DFT results

Crystal & Case & Functional & Remark & Result \\
\hline
beta-Ga2O3 & Se-on-O substitution (Se_O), oxygen site having 3 gallium neighbours, mean distance 1.91 Å, excess of spin-up over spin-down worth 1 μB at charge +3 and 0 μB at charge +2 & r2SCAN & one charge is never the lowest (negative U); from an extrapolated curve; such barriers missed their lab check, and real ones can be far lower & Marcus activation energy for electron capture by the defect in charge state +3 1.01 eV \\
m-ZrO2 & Sr-on-Zr substitution (Sr_Zr), total magnetic moment 0 μB for q = 0 and 1 μB for q = -1, metastable configuration at q = 0 & HISS & one charge is never the lowest (negative U); the carrier changes its orbital on the way; the host also self-traps holes; from an extrapolated curve; such barriers missed their lab check, and real ones can be far lower & Marcus hole-capture barrier, q = -1 0.23 eV \\
beta-Si3N4 & Tc-on-Si substitution (Tc_Si), total magnetic moment 1 μB for q = 0 and 0 μB for q = -1 & DD-r2SCAN & such barriers missed their lab check, and real ones can be far lower & Marcus activation energy for electron capture by the defect in charge state 0 2.43 eV \\